a near-interface V_Ga at Al2O3/In0.5Ga0.5As(110) (5.0 Å into the In0.5Ga0.5As from interface 1, the upper (110) face of In0.5Ga0.5As against Al2O3, at a site bonded to 4 As) was studied in HISS (remark: one site in one model; a metastable level in HSE06; not converged with the cell's size; the same calculation in HSE06 missed its lab check), where its thermodynamic charge-state transition energy (-1/-2) from the valence band top of In0.5Ga0.5As equals 0.21 eV.